Calculated properties

We ran r2SCAN meta-GGA on ZnBe2S2Se [C222] and found that its average volume per atom is 16 Å^3/atom.